First-principles data

Calculations on Na4SnGe2S6 (110) (C2) with r²SCAN yield a γ_surf of 0.31 J m-2.